An In atom (bonded to 6 O at 2.07 to 2.31 Å) in low-density a-InGaZnO4 (ρ = 4.75 g/cm³) (defect-free, quenched sample 5) was studied in DFT (r2SCAN) (remark: such values missed their lab check, which had only other elements; a learned potential made the glass), where its C_Q(¹¹⁵In) equals 220 MHz and its EFG asymmetry parameter η equals 0.59.